DFT results

Within the study of a molecule's splitting in DFT (r2SCAN, on a path from the gas that only a learned potential relaxed), a cubic CoRh2O4(100) slab in Fd-3m (remark: on (100)) is found to have a kinetic barrier to dissociative adsorption of H2O gas with the r2SCAN meta-GGA of 0.00 eV.